Formula & Space group & System & Theory & Result \\
\hline
orthorhombic ordered Sn₀.₅Ge₀.₅O₂ & Cmmm, #65 & -3% uniaxial strain along [001] & rigid-ion Morse (force field) & ΔE vs. the undeformed cell 11.87 meV atom⁻¹; σ_uniaxial (tensile > 0) -12.13 GPa \\
trigonal W₃MoS₂Se₆ & P3m1, #156 & +1.6% biaxial strain in the (0001) plane & CHGNet 0.3.0+D3(BJ) (machine-learned potential) & ΔE vs. the undeformed cell 7.903 meV atom⁻¹; mean in-plane stress (negative in compression) 3.634 GPa \\